{"compound": "ZnInGaO4", "space_group": "R3m", "system": "Ir on In's site, ordered model, neutral, 1e20 defects/cm³, 300 K, relaxation-time approximation", "method": "HSE06 (partly with r2SCAN force constants) + T-matrix and Boltzmann transport", "remark": "the same calculation in r2SCAN missed its lab check; the real, disordered material conducts heat much less well", "phonon frequency (below which 50% of the heat is carried) [THz]": 1.8, "phonon mean free path (below which 50% of the heat is carried) [nm]": 150}
{"compound": "3C-SiC", "space_group": "F-43m", "system": "F on C's site, charge +2, 1 unpaired electron, no free-carrier scattering, 1e20 defects/cm³, 300 K, relaxation-time approximation", "method": "HSE06 (partly with r2SCAN force constants) + T-matrix and Boltzmann transport", "remark": "the same calculation in r2SCAN missed its lab check on dopants that give free carriers; the defect's scattering is probably a little low; leaves out scattering by the defect's spin or reorientation; may not be converged in the phonon mesh; from a small supercell, whose images affect the defect strongly; rough, as an atom is too loosely held to be harmonic", "phonon frequency (below which 50% of the heat is carried) [THz]": 4.5, "phonon mean free path (below which 50% of the heat is carried) [nm]": 250}
{"compound": "β-Si3N4", "system": "Fe interstitial defect (Fe_i), charge state 0, 2 unpaired spins, defect concentration 1e20 cm⁻³, at 300 K in the relaxation time approximation", "method": "r2SCAN + T-matrix and Boltzmann transport", "remark": "this method missed its lab check; leaves out scattering by the defect's spin or reorientation; may not be converged in the phonon mesh; this method makes the pure crystal's conductivity far too high; rough, as an atom is too loosely held to be harmonic", "phonon frequency (below which 50% of the heat is carried) [THz]": 4.7, "phonon mean free path (below which 50% of the heat is carried) [nm]": 230}